First-principles data

crystal; symmetry; theory; result
AgNbCl6; C2/m, monoclinic; r2SCAN+rVV10 shifted to the HSE06 gap; "refractive index along the b axis at 589 nm 2.25; refractive index at 589 nm in a direction 26° from the a axis 2.43; refractive index (589 nm, 41° from c) 2.46"
CaCoF4; I4_1/a, tetragonal; r2SCAN+U shifted to the HSE06 gap; "refractive index at 589 nm (E ⊥ c) 1.52; refractive index along the c axis at 589 nm 1.51"
C28H22N4O2; P-1, triclinic; r2SCAN+rVV10 shifted to the HSE06 gap; "refractive index at 589 nm in a direction 41° from the b axis 1.70; refractive index (589 nm, 34° from c) 1.98; refractive index at 589 nm in a direction 50° from the a axis 2.20"
Sb4O7; P-1, triclinic; r2SCAN shifted to the HSE06 gap; "refractive index at 589 nm in a direction 26° from the b axis 2.18; refractive index at 589 nm in a direction 46° from the a axis 2.26; refractive index (589 nm, 33° from c) 2.28"
PbMg(CO3)2; R-3, rhombohedral; r2SCAN shifted to the HSE06 gap with spin–orbit coupling; "refractive index at 589 nm (E ⊥ c) 1.94; refractive index along the c axis at 589 nm 1.74"
RbPdUS3; Cmcm, orthorhombic; r2SCAN+rVV10 shifted to the HSE06 gap; "refractive index n along [100] at λ = 589 nm 2.31; refractive index along the b axis at 589 nm 2.48; refractive index along the c axis at 589 nm 3.26"
La2GeMoO8; I-4, tetragonal; r2SCAN shifted to the HSE06 gap; "refractive index at 589 nm (E ⊥ c) 2.13; refractive index along the c axis at 589 nm 2.06"
CsBa2NpO5; Immm, orthorhombic; r2SCAN shifted to the HSE06 gap; "refractive index n along [100] at λ = 589 nm 1.90; refractive index along the b axis at 589 nm 1.92; refractive index along the c axis at 589 nm 1.99"
Rb2SnW3O12; C2, monoclinic; r2SCAN shifted to the HSE06 gap; "refractive index along the b axis at 589 nm 2.00; refractive index (589 nm, 52° from c) 2.05; refractive index at 589 nm in a direction 18° from the a axis 2.07"
MnIn2Br6Cl2; C2/m; r2SCAN+U+rVV10 shifted to the HSE06 gap; "refractive index along the b axis at 589 nm 1.89; refractive index (589 nm, 22° from c) 1.90; refractive index at 589 nm in a direction 17° from the a axis 1.98"
C5H4O3; P2_12_12_1, orthorhombic; r2SCAN+rVV10 shifted to the HSE06 gap; "refractive index n along [100] at λ = 589 nm 1.71; refractive index along the b axis at 589 nm 1.64; refractive index along the c axis at 589 nm 1.73"
CsNpTiS4; P-1; r2SCAN+rVV10 shifted to the HSE06 gap; "refractive index (589 nm, 30° from c) 2.31; refractive index at 589 nm in a direction 30° from the b axis 2.55; refractive index at 589 nm in a direction 14° from the a axis 2.70"